DFT results

* low-density amorphous InGaZnO₄ (4.75 g/cm³), O atom (bonded to 1 In, 1 Ga and 1 Zn; 2.78 Å from the defect) at interstitial H (charge -1; as H on metal; nearest metals In at 1.8 Å, Ga at 2.8 Å, In at 3.1 Å, In at 3.1 Å and Zn at 3.2 Å): HSE06 on r2SCAN geometries (remark: such values missed their lab check; a learned potential made the glass; usually not the lowest form at this charge) quadrupole coupling C_Q of ¹⁷O 5.36 MHz
* pseudomorphic Pd overlayer on Au(100): r2SCAN+rVV10 biaxial misfit strain (positive if stretched) (against its own fcc (100)) 5.4 %
* a-In–Ga–Zn–O with cation ratio In:Ga:Zn = 2:2:1, In atom (bonded to 6 O; 2.53 Å from the defect) at interstitial H (charge -1; as a hydroxyl; nearest metals Ga at 2.3 Å, In at 2.5 Å, In at 2.7 Å, In at 2.9 Å and Zn at 3.2 Å): r²SCAN (remark: such values missed their lab check, which had only other elements; a learned potential made the glass; metals trap two of the electrons, and in HSE06 such forms are almost never as stable as charge +1) quadrupole coupling C_Q of ¹¹⁵In -255 MHz, field-gradient asymmetry η 0.22
* Ta interstitial in a-W₄N, relaxation started from the biggest holes in the network, averaged over sites: r²SCAN (remark: not checked against measurements; a learned potential made the glass) solution energy (against bulk Ta) 0.31 eV
* o-Hf₀.₅Zr₀.₅O₂(100) on a-Al₂O₃, Hf atom (bonded to 6 O at 1.97 to 2.44 Å; 1.3 Å into the orthorhombic Hf0.5Zr0.5O2 from the interface) in a stack: HSE06 (remark: one small model of the interface; the alloy is an ordered stand-in) intrinsic-atomic-orbital (IAO) charge of Hf (ground state) 1.59 e
* bare W(110), reaction [C5H7O2]* + HfCl4 → Cl* + [C5H7O2]HfCl3* at a full inhibitor layer of acetylacetone (enol) (bound by Hacac → C5H7O2* + ½ H2; 2.7 per nm²), 1.48 nm² cell: r2SCAN+rVV10 (remark: an unconfirmed saddle) Bader charge of the reacting W atom at the transition state 0.15 e, Bader charge of the reacting O atom at the transition state -1.17 e, Bader charge of the reacting Hf atom at the transition state 2.37 e, Bader charge of the reacting Cl atom at the transition state -0.68 e
* a-In–Ga–Zn–O with cation ratio In:Ga:Zn = 1:1:2, O atom (bonded to 2 In and 1 Zn; 3.45 Å from the defect) at an O vacancy (charge +2; the missing O was bonded to 2 In and 1 Ga; nearest metals In at 2.2 Å, Ga at 2.5 Å, In at 2.5 Å, Zn at 3.4 Å and In at 3.9 Å): r²SCAN (remark: not checked against measurements; a learned potential made the glass; includes a lasting rearrangement of the glass; without the cell's charged background, about 0.2 eV higher per unit of positive charge; with the core hole its sign may differ) initial-state O 1s binding-energy shift (relative to its element's mean in the defect-free film) 0.09 eV, initial-state O 1s binding-energy shift (relative to the same atom without the defect) 0.38 eV
* atomic Zn adsorbed on Co(0001): RPBE//rev-vdW-DF2 (remark: the same calculation in rev-vdW-DF2 missed its lab check on binding energies) harmonic free energy of adsorption at 10 Pa (200 °C) -0.01 eV, harmonic free energy of adsorption at 10 Pa (300 °C) 0.19 eV, harmonic free energy of adsorption at 10 Pa (400 °C) 0.38 eV
* a-In–Ga–Zn–O with cation ratio In:Ga:Zn = 5:1:6, Zn atom (bonded to 4 O; 2.77 Å from the defect) at interstitial H (charge +1; as a hydroxyl; nearest metals Zn at 2.6 Å, Ga at 2.7 Å, Zn at 2.8 Å, Zn at 2.8 Å and In at 2.9 Å): HSE06 on r2SCAN geometries (remark: such values missed their lab check; a learned potential made the glass) quadrupole coupling C_Q of ⁶⁷Zn 30.4 MHz
* adsorbed Au monomer on clean θ-TaN(0001) (Ta-terminated): r2SCAN+rVV10 (remark: this method missed its lab check on barriers; the slab's magnetism may be an artefact) hopping diffusion barrier in the easiest direction 0.317 eV
* reaction Pt(CH3)2(cod)(g) + 1/3 Si3H8(g) → PtSi(s) + 5 C2H2(g) + 16/3 H2(g), cod: 1,5-cyclooctadiene: r2SCAN+rVV10//rev-vdW-DF2 (remark: this method missed its lab check, putting depositions too far uphill) electronic reaction energy 11.90 eV, reaction free energy with each gas at 1 bar (200 °C) 4.39 eV, reaction free energy with each gas at 1 bar (300 °C) 3.10 eV, reaction free energy with each gas at 1 bar (400 °C) 1.79 eV
* 4H-CSi (space group P6₃mc), S–H complex (S_C–Hᵢ), 4H polytype, charge +1, Cs symmetry, local vibrational mode: the highest of 3, mainly a stretch of Si-H: HSE06 at r2SCAN's lattice harmonic wavenumber 2182 cm-1
* CH₂CCCHCHC* + O* → CHCCCHCHC* + OH* step on the (211) surface of Ir: harmonic transition-state theory on r2SCAN+rVV10//rev-vdW-DF2 (remark: the same calculation in rev-vdW-DF2 missed its lab check on barriers) log10 of the forward rate constant in s⁻¹ (200 °C, per site at unit coverages) -7.8, log10 of the forward rate constant in s⁻¹ (300 °C, per site at unit coverages) -4.0, log10 of the forward rate constant in s⁻¹ (400 °C, per site at unit coverages) -1.4, log10 of the backward rate constant in s⁻¹ (300 °C, per site at unit coverages) -5.3
* bare (001) surface of C54-TiSi₂, C atom (bonded to 2 C and F) of intact adsorbed hexafluorobutadiene, at a coverage of 0.64/nm²: r2SCAN ΔSCF on r2SCAN+rVV10 geometries (remark: not checked against measurements; the thin slab distorts; the surface is metastable, as it has a lower form; at best metastable, as a reacted form is lower) core-level C 1s binding-energy shift (relative to C bonded to 2 C and F in gaseous C4F6, after adding the adsorbate-free surface's work function) -2.92 eV, initial-state part of the C 1s shift (relative to C bonded to 2 C and F in gaseous C4F6, after adding the adsorbate-free surface's work function) 0.07 eV, final-state (screening) part of the C 1s shift (relative to C bonded to 2 C and F in gaseous C4F6, after adding the adsorbate-free surface's work function) -2.99 eV
* Ge-I, interstitial K: r²SCAN distance from the K atom to its nearest neighbour, Ge (charge +1) 2.66 Å
* TaF₅(H₂O)₂(aq) + F⁻ = TaF₆⁻ + 2 H₂O: ωB97M-V/C-PCM//B3LYP-D4 with no outer waters (remark: the same calculation in ωB97M-V/SMD missed its lab check) log10 of the binding constant at 25 °C 33.2